Simulation summary

Crystal; Space group; Functional; Result
Pd3InSb8 (palladium indium antimonide); No. 148; r²SCAN+rVV10; "normalized first moment of the occupied Sb 5s projected density of states about EF -9.22 eV; number of electrons in occupied 5p states per Sb atom 3.2; normalized first moment of the occupied Sb 5p projected density of states about EF -3.04 eV"
Ba-In-Bi compound BaInBi2; No. 129; r²SCAN+rVV10; "normalized first moment of the occupied Bi 6s projected density of states about EF -10.80 eV; number of electrons in occupied 6p states per Bi atom 3.7; normalized first moment of the occupied Bi 6p projected density of states about EF -2.28 eV"
La8GeAs3Se4; R-3m; r²SCAN+rVV10; normalized first moment of the occupied Se 4p projected density of states about EF -4.15 eV
U3CrSb5; P63/mcm; r²SCAN; "normalized first moment of the occupied Sb 5s projected density of states about EF -9.48 eV; number of electrons in occupied 5p states per Sb atom 3.4; normalized first moment of the occupied Sb 5p projected density of states about EF -2.81 eV"
TlMnSe2; R-3m; r²SCAN; normalized first moment of the occupied Se 4p projected density of states about EF -2.94 eV
Y4GaCTe; No. 63; r²SCAN; "normalized first moment of the occupied C 2p projected density of states about EF -2.70 eV; number of electrons in occupied 5s states per Te atom 1.6; normalized first moment of the occupied Te 5s projected density of states about EF -12.99 eV; number of electrons in occupied 5p states per Te atom 4.4; normalized first moment of the occupied Te 5p projected density of states about EF -4.78 eV"
Cu2SnSeS2; No. 36; r²SCAN; "normalized first moment of the occupied Se 4p projected density of states about EF -4.36 eV; number of electrons in occupied 3p states per S atom 4.8; normalized first moment of the occupied S 3p projected density of states about EF -4.35 eV"
Ta2Cr4C3As3; C2/c; r²SCAN; "normalized first moment of the occupied As 4s projected density of states about EF -11.87 eV; number of electrons in occupied 4p states per As atom 3.7; normalized first moment of the occupied As 4p projected density of states about EF -4.03 eV"